Task: estimate the CCSD(T)//ωB97X-D3(BJ) result for the gas-phase dissociation n-C6H14 → CH3CHCH2CH2CH2CH3 + H (parent molecule: hexane) (remark: not checked against measurements).
Answer: bond dissociation energy at 0 K 4.18 eV

Task: estimate the r2SCAN-D4//ωB97X-D3(BJ) result for the removal of one iodine atom from an isolated CCl2BrI molecule to leave CCl2Br (remark: not checked against measurements).
Answer: bond dissociation energy at 0 K 1.42 eV

Task: estimate the CCSD(T)//ωB97X-D3(BJ) result for the gas-phase dissociation TaFCl3 → TaCl3 + F (remark: not checked against measurements; a ground state's spin is unsure).
Answer: bond dissociation energy at 0 K 5.80 eV

Task: estimate the PBE0-D3(BJ)//ωB97X-D3(BJ) result for the removal of one bromine atom from an isolated SnHBr2 molecule to leave SnHBr (remark: not checked against measurements).
Answer: bond dissociation energy at 0 K 2.04 eV

Task: estimate the CCSD(T)//ωB97X-D3(BJ) result for the gas-phase dissociation AsH(NH2) → As(NH2) + H (remark: not checked against measurements; a ground state's spin is unsure).
Answer: bond dissociation energy at 0 K 2.88 eV

Task: estimate the r2SCAN-D4//ωB97X-D3(BJ) result for the gas-phase dissociation MoCp2(OMe) → MoCp2 + OCH3 (remark: not checked against measurements).
Answer: bond dissociation energy at 0 K 2.66 eV

Q: What does r2SCAN-D4//ωB97X-D3(BJ) give for the removal of one bromine atom from an isolated GaBr3(C2H4) molecule to leave GaBr2(C2H4) (remark: not checked against measurements)?
A: The bond dissociation energy at 0 K is 3.38 eV.

Task: estimate the CCSD(T)//ωB97X-D3(BJ) result for the gas-phase dissociation SnH3(SH) → SnH2(SH) + H (remark: not checked against measurements).
Answer: bond dissociation energy at 0 K 3.12 eV

Task: estimate the r2SCAN-D4//ωB97X-D3(BJ) result for the removal of one hydrogen atom from an isolated SiHBr2 molecule to leave SiBr2 (remark: not checked against measurements).
Answer: bond dissociation energy at 0 K 2.21 eV

Q: What does r2SCAN-D4//ωB97X-D3(BJ) give for the removal of one fluorine atom from an isolated CF3CF2CHF2 molecule to leave CF3CF2CHF (parent molecule: 1,1,1,2,2,3,3-heptafluoropropane) (remark: not checked against measurements)?
A: The bond dissociation energy at 0 K is 4.82 eV.

Task: estimate the r2SCAN-D4//ωB97X-D3(BJ) result for the removal of one fluorine atom from an isolated IrF(NH2) molecule to leave Ir(NH2) (remark: not checked against measurements; a ground state's spin is unsure).
Answer: bond dissociation energy at 0 K 4.92 eV

Task: estimate the CCSD(T)//ωB97X-D3(BJ) result for the gas-phase dissociation IrMe2 → IrMe + CH3 (remark: not checked against measurements).
Answer: bond dissociation energy at 0 K 2.61 eV

Task: estimate the PBE0-D3(BJ)//ωB97X-D3(BJ) result for the removal of one hydrogen atom from an isolated AsH(OH) molecule to leave As(OH) (remark: not checked against measurements).
Answer: bond dissociation energy at 0 K 2.75 eV

Task: estimate the B2GP-PLYP-D3(BJ)//ωB97X-D3(BJ) result for the gas-phase dissociation Zr(NEtMe)2 → Zr(NEtMe) + NEtMe (remark: not checked against measurements; a ground state's spin is unsure).
Answer: bond dissociation energy at 0 K 3.89 eV

Task: estimate the r2SCAN-D4//ωB97X-D3(BJ) result for the removal of NH3 from gaseous HfCl3(NH3) to leave HfCl3 (remark: not checked against measurements).
Answer: bond dissociation energy at 0 K 1.01 eV

Q: What does B2GP-PLYP-D3(BJ)//ωB97X-D3(BJ) give for the splitting of MnF(g) into atomic manganese and atomic fluorine (remark: not checked against measurements)?
A: The bond dissociation energy at 0 K is 4.50 eV.

Task: estimate the CCSD(T)//ωB97X-D3(BJ) result for the removal of one oxygen atom from an isolated OsOF3 molecule to leave OsF3 (remark: not checked against measurements; some of this molecule's thresholds have a large triples correction).
Answer: bond dissociation energy at 0 K 5.44 eV

Q: What does r2SCAN-D4//ωB97X-D3(BJ) give for the reaction N2F4(g) → 2 NF2(g) (parent molecule: tetrafluorohydrazine) (remark: not checked against measurements)?
A: The bond dissociation energy at 0 K is 0.56 eV.

Task: estimate the CCSD(T)//ωB97X-D3(BJ) result for the gas-phase dissociation PH(NHMe)2 → P(NHMe)2 + H (remark: not checked against measurements).
Answer: bond dissociation energy at 0 K 3.31 eV

Q: What does B2GP-PLYP-D3(BJ)//ωB97X-D3(BJ) give for the removal of one hydrogen atom from an isolated MgH(NH2) molecule to leave Mg(NH2) (remark: not checked against measurements)?
A: The bond dissociation energy at 0 K is 2.88 eV.

Q: What does B2GP-PLYP-D3(BJ)//ωB97X-D3(BJ) give for the removal of H2O from gaseous Ru(CO)3(OH2) to leave Ru(CO)3 (remark: not checked against measurements)?
A: The bond dissociation energy at 0 K is 1.03 eV.

Q: What does r2SCAN-D4//ωB97X-D3(BJ) give for the gas-phase dissociation ZrF2(NMe2) → ZrF2 + NMe2 (remark: not checked against measurements; a ground state's spin is unsure)?
A: The bond dissociation energy at 0 K is 3.98 eV.

Q: What does r2SCAN-D4//ωB97X-D3(BJ) give for the reaction CF3CH=CF2(g) → CF3CCF2(g) + H(g) (parent molecule: 1,1,3,3,3-pentafluoropropene) (remark: not checked against measurements)?
A: The bond dissociation energy at 0 K is 4.82 eV.

Task: estimate the r2SCAN-D4//ωB97X-D3(BJ) result for the gas-phase dissociation SiH3(OPh) → SiH3 + OPh (remark: not checked against measurements).
Answer: bond dissociation energy at 0 K 3.62 eV